At the PBEsol+D3(BJ) level, AgZnPO4 (I-4) shows a calculated smallest direct gap of 2.398 eV.

At the SevenNet-l3i5 (machine-learned potential) level, FeRhSi₂Sr₂ (P-4m2) shows a bulk modulus of 12 GPa.